Calculated properties

1. amorphous indium gallium zinc oxide with an atomic ratio of In:Ga:Zn = 3:2:1, O atom (bonded to 3 In and 1 Ga; 3.69 Å from the defect) at interstitial H (charge +1; as a hydroxyl; nearest metals In at 2.4 Å, In at 2.6 Å, Ga at 3.0 Å, In at 3.1 Å and In at 3.3 Å): HSE06 on r2SCAN geometries (remark: such values missed their lab check; a learned potential made the glass) nuclear quadrupole coupling constant C_Q of ¹⁷O 2.61 MHz
2. amorphous In-Ga-Zn oxide (In:Ga:Zn = 1:4:1), O atom (bonded to 3 Ga; 2.99 Å from the defect) at interstitial H (charge -1; as H on metal; nearest metals Ga at 1.6 Å, Zn at 2.7 Å, Ga at 3.1 Å, Ga at 3.2 Å and Zn at 3.3 Å): LAK on r2SCAN geometries (remark: such values missed their lab check; a learned potential made the glass; usually not the lowest form at this charge) nuclear quadrupole coupling constant C_Q of ¹⁷O 4.62 MHz